DFT results

ωB97M-V//r²SCAN+rVV10 run on a-Al₂O₃ with an OH site density of 7.2 sites/nm², reaction [C6H6N]* + Mo(cht)(CO)3 → [C6H6N]Mo(cht)(CO)2* + CO (Mo(cht)(CO)3 = tricarbonyl(cycloheptatriene)molybdenum) at a full inhibitor layer of aniline (bound by aniline + OH* → C6H6N* + H2O; 4.5 per nm²), less one molecule per cell,, simulation cell cross-section 1.11 nm² (remark: not checked against measurements; a spectator ligand has slipped on or left its metal; from a constrained structure, not a true saddle; one patch of a glass that a learned potential made; the slab has a lower form) finished: transition-state energy (relative to the separated reactants) = 1.22 eV, activation barrier (from the adsorbed state) = 2.01 eV
PBE0-D3(BJ) run on gas-phase reaction Te(iPr)2 + HF → Te(iPr)F + C3H8 (remark: not checked against measurements; the barrier from the reactants' complex may be much higher) finished: activation enthalpy at 298 K (one step, from separated reactants) = 200.3 kJ/mol, activation entropy at 298 K and 1 bar (one step, from separated reactants) = -128 J/(mol K)
r²SCAN+rVV10 run on a shorted capacitor of tetragonal (P4mm) KNbO3 (001) between Rh-ended RhAl(001) electrodes, 17 cation planes thick, ending in KO, CsCl-type RhAl strained to fit the film, abrupt single-domain model, at the interface that the polarization points toward (remark: not checked against measurements; the electrode is strained by up to 5.6%) finished: distance from the film's outermost cations to the electrode's first plane = 2.51 Å, buckling of the electrode's first plane = 0.21 Å, Bader charge of the nearer half of the electrode = 0.88 e/nm², mean Bader charge of the film's outermost O = -1.14 e, greatest height of the film's O beyond its outermost cations = 0.23 Å
PBE0-D3(BJ)//ωB97X-D3(BJ) run on ionizing electron–AlH₂(NH₂) collision in the gas phase that yields the AlH₂ cation, a neutral NH₂ fragment and 2 free electrons (remark: not checked against measurements) finished: thermochemical threshold energy at 0 K = 11.67 eV
harmonic transition-state theory on r²SCAN+rVV10//rev-vdW-DF2 run on loss of one H atom from adsorbed CH₂CH₂CHC to the Ir(211) surface, leaving CHCH₂CHC* and H* (remark: the same calculation in rev-vdW-DF2 missed its lab check on barriers) finished: log10 of the forward rate constant in s⁻¹ (200 °C) = 10.2, log10 of the forward rate constant in s⁻¹ (300 °C) = 10.7, log10 of the forward rate constant in s⁻¹ (400 °C) = 11.0, log10 of the backward rate constant in s⁻¹ (300 °C, per site at unit coverages) = 6.8
transition-state theory on HSE06-D3(BJ)//r²SCAN+rVV10 run on wurtzite CoO(0001) with 5.7 bridging OH per nm² (a model of cobalt's native oxide), reaction OH* + Hacac → acac* + H2O (Hacac = acetylacetone (enol)), 1.40 nm² cell, gas at 10 Pa (remark: r2SCAN+rVV10 missed its lab check on sticking probabilities) finished: Arrhenius activation energy of the reaction from the adsorbed state (250 °C) = 0.12 eV, log10 of the rate constant of the reaction from the adsorbed state in s⁻¹ (250 °C) = 11.6, log10 of the reverse rate constant in s⁻¹ (250 °C) = 4.5, log10 of the reaction probability per collision (250 °C) = -0.4
LAK on r²SCAN geometries run on amorphous Ga₂O₃ (a-Ga₂O₃), Ga atom (neighbours O at 1.86, 1.92, 1.95, 1.96 and 2.07 Å; nearest metal Ga at 2.87 Å; 4.39 Å from the defect) at interstitial H (charge 0; as a hydroxyl; nearest metals Ga at 2.1 Å, Ga at 2.4 Å, Ga at 2.6 Å, Ga at 2.9 Å and Ga at 3.4 Å) (remark: a learned potential made the glass; this form is never the stable one in HSE06) finished: net s spin on the atom (in its PAW sphere) = 0.001 electrons, net p spin on the atom (in its PAW sphere) = 0.001 electrons, net d spin on the atom (in its PAW sphere) = 0.001 electrons
rev-vdW-DF2 run on surface reaction SiCl₂N(CH₃)₂_ads → N(CH₃)₂_ads + SiCl₂_ads on NiSi₂(111), Si termination (remark: not checked against measurements) finished: reaction energy (each species adsorbed separately) = 0.14 eV
transition-state theory on rev-vdW-DF2//r²SCAN+rVV10 (no better than guessing on published processes) run on bare W(110) versus amorphous SiO2 with 4.1 OH per nm², initial uptake of tris(dimethylamino)silane after the inhibitor aniline (100 Pa; a full layer wherever it stays), precursor at 10 Pa (remark: this method missed its lab check on sticking probabilities; first steps on ideal surfaces, not a film's selectivity; one patch of a glass that a learned potential made; the slab has a lower form; this approach missed its lab check on selectivity; uptake on W(110) is rough) finished: log10 of the uptake rate on W(110) over that on SiO2 (150 °C) = -3.5, log10 of the uptake rate on W(110) over that on SiO2 (250 °C) = -2.9, log10 of the uptake rate on W(110) over that on SiO2 (350 °C) = -2.6
HSE06 on r²SCAN geometries run on SnO2 (P42/mnm) with Mo on 6.25% of the Sn sites (1.7×10²¹ cm⁻³), periodic array of neutral dopants, at the undoped r2SCAN lattice, no spin-orbit coupling (remark: not checked against measurements) finished: share of the conduction band edge on Mo = 1.2 %, spin splitting of the conduction band edge (minority minus majority) = 0.019 eV
rev-vdW-DF2 run on the reaction SiF3I* → SiF3* + I* on Si-terminated Mo3Si(110) finished: Si-I distance in the transition state (breaking bond) = 2.57 Å, magnitude of the transition state's imaginary frequency (rigid slab) = 80 cm-1, net Bader charge on the adsorbate in the transition state = -0.16 e, zero-point correction to the forward barrier = -0.02 eV
r²SCAN ΔSCF on r²SCAN+rVV10 geometries run on gaseous trichloro(propyl)silane (Si(nPr)Cl3), C atom (bonded to 2 H and 2 C), gas phase, single molecule finished: core-level C 1s binding energy (from the vacuum level, calibrated to one measured line) = 291.01 eV, core-level C 1s binding-energy shift (relative to C bonded to 4 H in gaseous CH4) = 0.17 eV, initial-state part of the C 1s shift (relative to C bonded to 4 H in gaseous CH4) = 1.07 eV, final-state (screening) part of the C 1s shift (relative to C bonded to 4 H in gaseous CH4) = -0.90 eV
dielectric-dependent range-separated hybrid r²SCAN run on Zn at the Sn site of monolayer SnS in its puckered, phosphorene-type phase (free-standing) (remark: an unsure charge correction; such values missed their lab check) finished: transition level above valence band (+2/0) = 0.46 eV, transition level below conduction band (+2/0) = 2.62 eV, transition level relative to the vacuum level (+2/0) = -5.21 eV
DD-RSH-CAM run on B-ditantalum pentoxide, Mn_Ta finished: distance from the Mn atom to its nearest neighbour, O (charge +2) = 1.83 Å, displacement of the Mn atom from the lattice site (charge +2) = 0.22 Å, distance from the Mn atom to its nearest neighbour, O (charge +1) = 1.77 Å, displacement of the Mn atom from the lattice site (charge +1) = 0.29 Å, distance from the Mn atom to its nearest neighbour, O (charge 0) = 1.84 Å, displacement of the Mn atom from the lattice site (charge 0) = 0.22 Å
r²SCAN+rVV10//rev-vdW-DF2 run on cyclo-C(C)CCHC(CC)CHCH adsorbed on Ru(0001) (remark: the same calculation in rev-vdW-DF2 missed its lab check) finished: formation energy (against CH4(g) and H2(g)) = 11.13 eV
HSE06-D3//r²SCAN+rVV10 run on ZnEt2 adsorbed on fluorinated monoclinic HfO2(-111), with 18.3 F per nm², non-dissociative adsorption, θ = 0.76 nm⁻² (remark: not checked against measurements; the surface is metastable, as it has a lower form; a bond of the surface opens) finished: adsorption energy (negative if bound) = -0.73 eV
transition-state theory on r²SCAN-D4//PBE0-D3(BJ) run on the gas-phase reaction SiH2Me2 → SiHMe + CH4 (remark: not checked against measurements) finished: log10 of the high-pressure rate constant in s⁻¹ (200 °C) = -18.4, log10 of the high-pressure rate constant in s⁻¹ (300 °C) = -12.7, log10 of the high-pressure rate constant in s⁻¹ (400 °C) = -8.7
r²SCAN+rVV10 run on Ge-doped tetragonal ZrO₂ (P42/nmc) with 25% of the cation sites substituted, fully relaxed, single Zr₂₄Ge₈O₆₄ SQS (remark: the tetragonal cell is distorted, and is tetragonal only on average) finished: effective coordination number of Ge = 4.5, mean bond length of Ge = 1.824 Å, effective coordination number of Zr = 6.3, mean bond length of Zr = 2.130 Å, effective coordination number of O = 2.5, mean bond length of O = 2.007 Å
DFT (LDA) run on rutile (100) TiO₂/GeO₂ SL, alternating 3 and 1 cation planes, relaxed to zero stress, space group P2/m, ideal rutile axes, single-domain response at constant strain and 0 K (remark: the same calculation in r2SCAN+rVV10 missed its lab check; undoped rutile TiO2 comes out much too soft) finished: permittivity between fields of ±1 MV/cm (normal to the layers) = 46.8, polarization induced by 1 MV/cm (normal to the layers) = 4.05 μC/cm², energy density stored at 1 MV/cm (normal to the layers) = 2.02 J/cm³
r²SCAN on r²SCAN+rVV10 geometries run on bare Rh(111), surface Rh atom (bonded to H and 9 Rh; level with the adsorbate-free surface's top heavy atom; one of 4 alike) beside reacted SiH3 (split into SiH (on Rh) and 2 × H (on Rh)), coverage 1.01 per nm² (remark: other products may be lower) finished: Bader charge of Rh (ground state) = 0.00 e, Bader charge of Rh (with the core hole, counting its charge) = -0.12 e
optB88-vdW on rev-vdW-DF2 geometries run on adsorbate-free W(110) surface, ordered monolayer of the thiol C10H5F17S (R-SH → RS* + ½ H2, R = 1H,1H,2H,2H-perfluorodecyl), 1-molecule cell, 2.36 molecules/nm² (remark: this kind of calculation missed its lab check; such changes were mostly too negative; noisy by about 0.05 eV) finished: change in work function on coating = -0.21 eV
HSE06 on r²SCAN geometries run on non-crystalline In–Ga–Zn oxide with [In]:[Ga]:[Zn] = 2:1:2, Zn atom (bonded to 4 O; 3.76 Å from the defect) at an O vacancy (charge 0; the missing O was bonded to 2 In and 2 Zn; nearest metals Zn at 1.6 Å, Zn at 1.7 Å, In at 1.9 Å, In at 2.6 Å and Ga at 3.4 Å) (remark: such values missed their lab check; a learned potential made the glass) finished: quadrupole coupling C_Q of ⁶⁷Zn = 9.0 MHz
harmonic transition-state theory on r²SCAN+rVV10//rev-vdW-DF2 run on surface reaction CH₃C(ads) + O(ads) → CH₂C(ads) + OH(ads) on Ni(111) (remark: the same calculation in rev-vdW-DF2 missed its lab check on barriers) finished: log10 of the forward rate constant in s⁻¹ (200 °C, per site at unit coverages) = 1.2, log10 of the forward rate constant in s⁻¹ (300 °C, per site at unit coverages) = 3.2, log10 of the forward rate constant in s⁻¹ (400 °C, per site at unit coverages) = 4.6, log10 of the backward rate constant in s⁻¹ (300 °C, per site at unit coverages) = 4.8
DFT (r2SCAN) run on monoclinic HfO₂(010) sandwiched between TiN(001) electrodes, O atom (bonded to 3 Hf at 2.06 to 2.16 Å; 4.4 Å into the monoclinic HfO2(010) from the electrode's outer plane) in a stack (remark: one small model of the interface; the stack has a lower, rebuilt form) finished: Bader charge of O (ground state) = -1.34 e, gain of electrons on the atom with a core hole (in the bands within about 1 eV of the Fermi level) = 0.00